{"formula": "dangling bond on a Si atom bonded to three N, with S added, near the interface of SiO₂ on Si₃N₄", "case": "6.8 Å into the a-Si₃N₄ from interface 1", "xc": "hybrid DFT (HSE06)", "remark": "one site in one model; the site was built around H, so may be tight; a lower structure may be missing; the passivant doesn't stay bonded at the defect; the defect moves or rebonds away from this site; its rebonding leaves an atom further out short of a bond; not checked against measurements", "sulfur binding energy (positive when bound, relative to the free atom) for EF at the top of the valence band of amorphous Si₃N₄ [eV]": 2.79}
{"formula": "Si dangling bond (backed by two O and one Si) with added S near the interface of SiO2 on Si0.75Ge0.25(110) strained to Si", "case": "1.4 Å into the a-SiO₂ from interface 1", "xc": "DFT (r2SCAN)", "remark": "one site in one model; the site was built around H, so may be tight; a lower structure may be missing; the passivant also bonds to other atoms; not checked against measurements", "energy required to remove the S atom to a free neutral atom at fixed defect charge +1 [eV]": 3.19, "energy required to remove the S atom to a free neutral atom at fixed defect charge 0 [eV]": 3.43, "energy required to remove the S atom to a free neutral atom at fixed defect charge -1 [eV]": 4.96, "energy gain upon attaching an isolated sulfur atom with the electron chemical potential at the VBM of Si₀.₇₅Ge₀.₂₅ [eV]": 3.95, "E_bind(S) (isolated-atom reference, exothermic positive, EF at midgap of Si₀.₇₅Ge₀.₂₅) [eV]": 4.27, "binding energy with respect to free atomic sulfur for a Fermi level at the Si₀.₇₅Ge₀.₂₅ conduction-band edge (positive means favourable) [eV]": 4.54}